HSE06 on r²SCAN geometries run on amorphous In-Ga-Zn oxide (In:Ga:Zn = 5:1:6), H atom (neighbours Ga at 1.57 Å (which has 3 O), Zn at 1.72 Å (3 O); nearest O at 2.48 and 2.59 Å) at an O vacancy with one H 3.2 Å away (charge -1; as H on metal; the missing O was bonded to 1 In, 1 Ga and 1 Zn; the metals nearest to the vacant site are In at 1.7 Å, In at 2.0 Å, In at 2.3 Å, Zn at 2.3 Å and Zn at 3.7 Å) (remark: such values missed their lab check, which had only other elements; a learned potential made the glass; the structure isn't a minimum in HSE06; metals trap two of the electrons, and in HSE06 such forms are almost never as stable as charge +1) finished: ²H quadrupolar coupling constant (C_Q) = 0.097 MHz, ηQ = 0.15
LAK on r²SCAN geometries run on InGaZnO4 (amorphous, low density, 5.53 g/cm³), H atom (neighbours In at 1.82 Å (which has 3 O); nearest O at 2.70 and 2.77 Å) at an O vacancy with one H 2.5 Å away (charge -1; as H on metal; the missing O was bonded to 4 In; the metals nearest to the vacant site are In at 1.9 Å, In at 2.0 Å, In at 2.5 Å, In at 2.7 Å and Ga at 3.6 Å) (remark: such values missed their lab check, which had only other elements; a learned potential made the glass; metals trap two of the electrons, and in HSE06 such forms are almost never as stable as charge +1; includes a lasting rearrangement of the glass) finished: ²H quadrupolar coupling constant (C_Q) = 0.047 MHz, ηQ = 0.09
r²SCAN run on amorphous GaZnO_x (Ga/Zn = 1/1), H atom (neighbours Ga at 1.55 Å (which has 3 O); nearest O at 2.68 and 2.71 Å) at interstitial H (charge -1; as H on metal; nearest metals Ga at 1.6 Å, Ga at 2.5 Å, Zn at 2.7 Å, Ga at 2.8 Å and Zn at 3.0 Å) (remark: such values missed their lab check, which had only other elements; a learned potential made the glass; usually not the lowest form at this charge; includes a lasting rearrangement of the glass) finished: ²H quadrupolar coupling constant (C_Q) = 0.078 MHz, ηQ = 0.04
r²SCAN run on amorphous In-Ga-Zn oxide (In:Ga:Zn = 1:4:1), H atom (neighbours Zn at 1.78 Å (which has 3 O), In at 1.87 Å (5 O); nearest O at 2.52 and 2.56 Å) at interstitial H (charge -1; as H on metal; nearest metals Zn at 1.8 Å, In at 1.9 Å, Ga at 2.9 Å, Zn at 2.9 Å and In at 3.1 Å) (remark: such values missed their lab check, which had only other elements; a learned potential made the glass; usually not the lowest form at this charge; the sign means little, as η is near 1) finished: ²H quadrupolar coupling constant (C_Q) = 0.037 MHz, ηQ = 0.90
HSE06 on r²SCAN geometries run on amorphous GaZnO_x (Ga/Zn = 2/1), H atom (neighbours Ga at 1.54 Å (which has 3 O), Zn at 2.07 Å (4 O); nearest O at 2.17 and 2.71 Å) at an O vacancy holding one H (charge +1; as H on metal; the missing O was bonded to 2 Ga and 1 Zn; nearest metals Ga at 2.1 Å, Zn at 2.4 Å, Ga at 2.5 Å, Ga at 2.6 Å and Zn at 3.2 Å) (remark: such values missed their lab check, which had only other elements; a learned potential made the glass) finished: ²H quadrupolar coupling constant (C_Q) = 0.075 MHz, ηQ = 0.25
LAK on r²SCAN geometries run on amorphous In-Ga oxide (In:Ga = 3:1), H atom (neighbours Ga at 1.56 Å (which has 3 O), In at 2.36 Å (5 O), In at 2.39 Å (5 O); nearest O at 2.52 and 2.57 Å) at an O vacancy holding two H (charge +2; as one H on metal and a hydroxyl; the missing O was bonded to 2 In and 2 Ga; nearest metals Ga at 1.8 Å, In at 2.4 Å, Ga at 2.4 Å, In at 2.4 Å and Ga at 3.4 Å) (remark: such values missed their lab check, which had only other elements; a learned potential made the glass) finished: ²H quadrupolar coupling constant (C_Q) = 0.082 MHz, ηQ = 0.18
HSE06 on r²SCAN geometries run on amorphous InGaZnO_x (In/Ga/Zn molar ratio 3/2/1), H atom (neighbours In at 1.83 Å (which has 5 O), In at 1.90 Å (5 O); nearest O at 2.40 and 2.44 Å) at interstitial H (charge -1; as H on metal; nearest metals In at 1.8 Å, In at 1.9 Å, Zn at 3.0 Å, In at 3.2 Å and Ga at 3.2 Å) (remark: such values missed their lab check, which had only other elements; a learned potential made the glass; usually not the lowest form at this charge; includes a lasting rearrangement of the glass) finished: ²H quadrupolar coupling constant (C_Q) = 0.085 MHz, ηQ = 0.03
HSE06 on r²SCAN geometries run on amorphous GaZnO_x (Ga/Zn = 5/1), H atom (neighbours Ga at 1.55 Å (which has 3 O), Zn at 2.02 Å (4 O); nearest O at 2.69 and 2.70 Å) at interstitial H (charge -1; as H on metal; nearest metals Ga at 1.5 Å, Zn at 2.0 Å, Ga at 3.0 Å, Ga at 3.3 Å and Ga at 3.3 Å) (remark: such values missed their lab check, which had only other elements; a learned potential made the glass; usually not the lowest form at this charge; includes a lasting rearrangement of the glass) finished: ²H quadrupolar coupling constant (C_Q) = 0.079 MHz, ηQ = 0.18
r²SCAN run on amorphous InGaZnO_x (In/Ga/Zn molar ratio 5/1/3), H atom (neighbours In at 1.79 Å (which has 5 O), Zn at 1.84 Å (3 O); nearest O at 2.46 and 2.52 Å) at an O vacancy with one H 3.0 Å away (charge -1; as H on metal; the missing O was bonded to 1 Ga and 2 Zn; the metals nearest to the vacant site are Ga at 1.6 Å, Zn at 1.7 Å, Zn at 2.0 Å, Zn at 3.0 Å and Zn at 3.2 Å) (remark: such values missed their lab check, which had only other elements; a learned potential made the glass; it may ionize in a larger cell; metals trap two of the electrons, and in HSE06 such forms are almost never as stable as charge +1) finished: ²H quadrupolar coupling constant (C_Q) = 0.045 MHz, ηQ = 0.60
r²SCAN run on amorphous InGaZnO_x (In/Ga/Zn molar ratio 2/1/2), H atom (neighbours Zn at 1.70 Å (which has 3 O), Zn at 1.75 Å (3 O); nearest O at 2.68 and 3.06 Å) at an O vacancy holding one H (charge +1; as H on metal; the missing O was bonded to 1 In and 3 Zn; nearest metals Zn at 1.9 Å, Zn at 2.3 Å, Zn at 2.5 Å, In at 2.8 Å and Zn at 3.8 Å) (remark: such values missed their lab check, which had only other elements; a learned potential made the glass) finished: ²H quadrupolar coupling constant (C_Q) = -0.037 MHz, ηQ = 0.47
LAK on r²SCAN geometries run on amorphous InGaZnO_x (In/Ga/Zn molar ratio 2/1/1), H atom (neighbours Zn at 1.64 Å (which has 3 O), Zn at 1.73 Å (3 O); nearest O at 2.67 and 2.71 Å) at an O vacancy with one H 2.3 Å away (charge -1; as H on metal; the missing O was bonded to 1 In, 1 Ga and 1 Zn; the metals nearest to the vacant site are Ga at 1.6 Å, In at 1.8 Å, Zn at 2.6 Å, Zn at 2.9 Å and Ga at 3.4 Å) (remark: such values missed their lab check, which had only other elements; a learned potential made the glass; metals trap two of the electrons, and in HSE06 such forms are almost never as stable as charge +1) finished: ²H quadrupolar coupling constant (C_Q) = 0.077 MHz, ηQ = 0.25
HSE06 on r²SCAN geometries run on a-In2O3, H atom (of a hydroxyl; nearest O at 0.976 and 1.90 Å; its O has In at 2.19 Å (which has 6 O), In at 2.32 Å (6 O), In at 2.43 Å (7 O)) at interstitial H (charge +1; as a hydroxyl; nearest metals In at 2.4 Å, In at 2.7 Å, In at 2.7 Å, In at 2.8 Å and In at 2.8 Å) (remark: such values missed their lab check, which had only other elements; a learned potential made the glass) finished: ²H quadrupolar coupling constant (C_Q) = 0.263 MHz, ηQ = 0.03